First-principles data

compound; symmetry; system; functional; result
Ag5PdBr8; I-4; -; r²SCAN+rVV10; heat of formation -0.3 eV per atom
Ge3MoF9; Cc; -; r²SCAN+U; "in-plane hole effective mass 8.9 m0; hole density-of-states effective mass 5.3 m0; Nv at room temperature 3e+20 cm^-3; spacing between the uppermost valence band and the next one of like spin 0.00 eV; depth of the opposite-spin valence-band top below the VBM 0.52 eV"
Ca2GdTaO6; Pc; -; DFT-HSE06; "theoretical Eg^dir 6.10 eV; theoretical Eg^SOC 5.99 eV"
NbAsO4; P-1; -; DFT-r2SCAN; volume per atom 14 Å³ per atom
IrHBr4; C2/c; 193Ir Mössbauer spectrum; r²SCAN+rVV10; δ(Ir) relative to metallic Ir -1.74 mm/s
RhPdPtCu; P4mm; -; DFT-r2SCAN; "Cu 3d orbital occupancy per atom 9.7; occupied Cu 3d band center relative to the Fermi level -2.36 eV"
Sr2CaPd7B2; R-3m; -; DFT-r2SCAN; "unscreened Drude plasma energy 2.72 eV; lowest bare plasma energy over all polarisations 2.11 eV; lowest plasmon energy ħω_pl 9.61 eV; localized surface plasmon resonance quality factor −ε1/ε2 at 633 nm 0.02; percentage of solar radiation absorbed by an opaque slab 43 %; visible light transmittance of a 10 nm film 29 %"
Cs2AgCuBr4Cl2; I4/mmm; -; r²SCAN+U+rVV10; bulk resistivity times mean free path along the axis where the product is largest 818 ×10⁻¹⁶ Ω m²